Calculations on the reaction Ni(tmeda)Cl2* → NiCl2* + tmeda* on Ni/Si-terminated NiSi(111) precovered with 5.2 Cl per nm² (1.54 nm² cell, tmeda: tetramethylethylenediamine) with harmonic transition-state theory on RPBE//rev-vdW-DF2 (remark: the layer rearranges into a higher form than its reference, and a lower one may exist; the search may have missed a lower arrangement of the layer; the path may rise further; only an estimate, as no saddle converged; may be too fast, as any rise to the separated fragments isn't counted; may be bound too weakly, as this method favours another spin; the reactant is unbound in this method, so this means little) yield a lg(k<sub>fwd</sub>/s⁻¹) at 200 °C of 5.1, a lg(k<sub>fwd</sub>/s⁻¹) at 300 °C of 6.3 and a lg(k<sub>fwd</sub>/s⁻¹) at 400 °C of 7.2.

Calculations on a CH3COCHCOCH3 adsorbate layer on the iridium (100) surface (1.19 nm² cell, acac: acetylacetonate) with rev-vdW-DF2 (remark: not checked against measurements; at best metastable in rev-vdW-DF2; lies above a mixture of thinner and denser layers in rev-vdW-DF2) yield an average formation energy ΔE<sub>form</sub> per adsorbed species at 4.2 adsorbates/nm², with gaseous CH<sub>4</sub>, H<sub>2</sub>O and H<sub>2</sub> as references of 4.84 eV.

With r²SCAN+rVV10 on rev-vdW-DF2 geometries, we obtain for an ordered monolayer of the alkyne C20H38 (R-C≡CH → RCC* + ½ H2, R = octadecyl) on bare Ag(111) (5.56 molecules per nm², 2 per cell) (remark: this kind of calculation missed its lab check; such changes were mostly too negative) a work function difference (coated minus uncoated) of -1.65 eV.

Calculations on the Au<sub>Si</sub>–Na<sub>i</sub> complex in Si (charge +1, spin 1/2, about Cs symmetry, nucleus: Si with 3 Si at 2.28 to 2.47 Å, 1 Au at 2.49 Å and 1 Na at 2.57 Å, 3.84 Å from the atom with the most spin) with HSE06 (remark: the ground state is unsure; rough, as it's sensitive to the k-mesh; the isotropic part lacks core polarization) yield an eigenvalue of A(²⁹Si) closest to zero of 21.2 MHz, a ²⁹Si hyperfine parameter A<sub>2</sub> (principal values ordered by magnitude) of 22.9 MHz and a largest-magnitude principal value of the ²⁹Si hyperfine tensor of 34.4 MHz.

Calculations on the band of the antisymmetric Si-O stretch of O bonded to two Si (one mode per cell) at the reacting site before the step O-SiMe3* + MoO2Cl2 → O-MoO2Cl* + SiMe3Cl (earlier: SiMe3(NMe2) binds at O-H and loses NMe2 as HNMe2) on (101) surface of α-cristobalite SiO<sub>2</sub> with 4.9 Q³ silanols/nm² (1.6 nm² per periodic cell) with PBEsol (remark: not checked against measurements) yield an IR band intensity per simulation cell (electric field along the surface normal) of 350 km/mol.

Calculations on CH<sub>2</sub>CHCH<sub>2</sub>-precovered (6.1 nm⁻²), Si-terminated CoSi<sub>2</sub>(111) with adsorbed Co(CH<sub>2</sub>CHCH<sub>2</sub>)(CO)<sub>3</sub> (slab cell with a surface area of 1.49 nm²) with rev-vdW-DF2 (remark: this method missed its lab check on clean surfaces; the surface itself rearranges) yield an adsorption energy, with more negative values meaning stronger binding of -0.51 eV and an adsorption energy relative to that on the clean surface (positive = destabilized) of 0.05 eV.

Calculations on interstitial H in a non-crystalline In-Sn-Zn mixed oxide (In:Sn:Zn = 1:1:1 by moles of metal) (q = +1, O–H group with O–Sn = 2.19 Å, O–In = 2.26, 2.32 Å, H···O = 1.62 Å to the next O) with r2SCAN (remark: a learned potential made the glass; this method's wavenumbers just missed their lab check) yield an O-H stretching mode frequency (harmonic) of 3050 1/cm, an O-H bond length of 0.997 angstrom and a net Bader charge of H of 0.62 e.

Calculations on the point defect Ni<sub>Al</sub> in α-Al<sub>2</sub>O<sub>3</sub> (charge -1, spin 1, about C3 symmetry, nucleus: Al with 6 O at 1.82 to 1.98 Å, 3.52 Å from the atom with the most spin, mean of 3 alike) with DD-PBE0 on HSE06 geometries yield a ²⁷Al quadrupolar coupling constant of -3.53 MHz and a N↑ − N↓ in the atom's Voronoi cell of 0.001 electrons.